First-principles data

- intermetallic Sr2IrPt3Sn4 (No. 115): r2SCAN meta-GGA field gradient Vzz (Sr) 1.51 ×10²¹ V/m², field gradient's asymmetry (Sr) 0.48, quadrupole coupling size (Sr) 11.2 MHz, highest NQR line (Sr) 1.83 MHz